Calculated properties

r2SCAN+rVV10 shifted to the HSE06 gap predicts that C11H8N3NiS4 (P-1) has a refractive index at 589 nm of 1.29.
r2SCAN+U shifted to the HSE06 gap predicts that MnEuCsO3 (Cmcm, No. 63) has a refractive index at 589 nm of 1.04.
r2SCAN+rVV10 shifted to the HSE06 gap predicts that C23H27N3O3S (P1, No. 1) has a refractive index at 589 nm of 3.04.
r2SCAN shifted to the HSE06 gap predicts that Na3PuV2Se6 (C2/m) has a refractive index at 589 nm of 1.23.
r2SCAN+rVV10 shifted to the HSE06 gap predicts that RuOF2 (Immm, No. 71) has a refractive index at 589 nm (along a) of 2.03, a refractive index at 589 nm (along b) of 9.65 and a refractive index at 589 nm (along c) of 1.80.
r2SCAN shifted to the HSE06 gap gives PdRbH2F8 (P-1, No. 2) a refractive index at 589 nm of 0.95.
r2SCAN+rVV10 shifted to the HSE06 gap gives GeNbSe4 (P2_1, No. 4) a refractive index at 589 nm (perpendicular to the ab plane) of 2.99, a refractive index at 589 nm (along b) of 3.43 and a refractive index at 589 nm (along a) of 3.96.
r2SCAN+U shifted to the HSE06 gap predicts that V2Lu2O7 (P1, No. 1) has a refractive index at 589 nm of 2.19.
r2SCAN+rVV10 shifted to the HSE06 gap predicts that NbHgCsCl6 (P312, No. 149) has a refractive index at 589 nm of 0.76.
r2SCAN+U+rVV10 shifted to the HSE06 gap predicts that PdFe2KCl8 (C2/m, No. 12) has a refractive index at 589 nm of 1.48 and a direct absorption at 589 nm of 15 per μm.
r2SCAN+rVV10 shifted to the HSE06 gap gives ordered ZrI1.5Cl1.5 (P-62m, No. 189) a refractive index at 589 nm of 1.69.
r2SCAN+rVV10 shifted to the HSE06 gap predicts that Er2OBr3 (C2/m, No. 12) has a refractive index at 589 nm of 2.36.
r2SCAN shifted to the HSE06 gap gives Ru2K3O6 (R3, No. 146) a refractive index at 589 nm of 2.21.
r2SCAN shifted to the HSE06 gap + SOC gives Pb2Cs2TeS2 (C2/m, No. 12) a refractive index at 589 nm of 2.39.
r2SCAN+rVV10 shifted to the HSE06 gap gives PtCs4As2 (R-3m, No. 166) a refractive index at 589 nm of 1.70.
r2SCAN+U shifted to the HSE06 gap predicts that Fe2Ra3O8 (R-3m, No. 166) has a refractive index at 589 nm of 1.73.
r2SCAN+rVV10 shifted to the HSE06 gap gives Cs8I3Br4 (C2/m, No. 12) a refractive index at 589 nm (along a) of 1.47, a refractive index at 589 nm (along b) of 1.49 and a refractive index at 589 nm (perpendicular to the ab plane) of 1.54.
r2SCAN shifted to the HSE06 gap gives Ag2Rb2F7 (P-1, No. 2) a refractive index at 589 nm of 1.05.
r2SCAN shifted to the HSE06 gap predicts that Fr2Cu2F7 (C2/m) has a refractive index at 589 nm of 1.27.
r2SCAN shifted to the HSE06 gap predicts that Ag5Br2F5 (P-1, No. 2) has a refractive index at 589 nm of 1.21.
r2SCAN+rVV10 shifted to the HSE06 gap predicts that C16H12N4O2S (P-1, No. 2) has a refractive index at 589 nm of 1.23.
r2SCAN shifted to the HSE06 gap predicts that OsBa2OF6 (Cc, No. 9) has a refractive index at 589 nm of 2.57.
r2SCAN+U shifted to the HSE06 gap gives Ce5Ta2O12 (C2/m) a refractive index at 589 nm of 1.70.
r2SCAN+U shifted to the HSE06 gap predicts that Cr3Co3Te2O16 (Cm, No. 8) has a refractive index at 589 nm of 2.23 and a birefringence at 589 nm of 1.898.
r2SCAN shifted to the HSE06 gap gives RhNa6F12 (P-1, No. 2) a refractive index at 589 nm of 1.18.
r2SCAN+rVV10 shifted to the HSE06 gap gives PtK4As2 (R-3m, No. 166) a refractive index at 589 nm of 1.53.
r2SCAN+U shifted to the HSE06 gap predicts that Cr2CeTlO8 (C2/m, No. 12) has a refractive index at 589 nm (at 16° from a) of 1.96, a refractive index at 589 nm (at 13° from c) of 2.04 and a refractive index at 589 nm (at 3° from b) of 2.04.
r2SCAN+rVV10 shifted to the HSE06 gap gives tetragonal FeSe a refractive index at 589 nm (across c) of 3.79 and a refractive index at 589 nm (along c) of 2.61.
r2SCAN+rVV10 shifted to the HSE06 gap predicts that ordered ZrBr1.5Cl1.5 (Pm, No. 6) has a refractive index at 589 nm of 1.60.
r2SCAN shifted to the HSE06 gap gives Ca2N2I (C2/c, No. 15) a refractive index at 589 nm of 2.12.
r2SCAN+rVV10 shifted to the HSE06 gap predicts that CsRb2ZrCl8 (P2/m) has a refractive index at 589 nm of 1.63.
r2SCAN shifted to the HSE06 gap gives AgSO4 (P-1, No. 2) a refractive index at 589 nm of 4.20.